[PBEsol at r2SCAN's lattice] α-Al2O3 (R-3c), F on O's site next to interstitial H, charge -2, C1 symmetry: shortest H–Al bond length at the defect (80-site supercell, single k-point) = 1.568 angstrom, shortest F–Al bond length at the defect (80-site supercell, single k-point) = 1.720 angstrom